trigonal CdMgTe2 in P3m1, #156, +1.6% biaxial (0001) strain at constant perpendicular cell length by DFT (PBEsol) (remark: doubtful) → mean electronic relative permittivity 6.992, long-wavelength refractive index (mean over directions) 2.644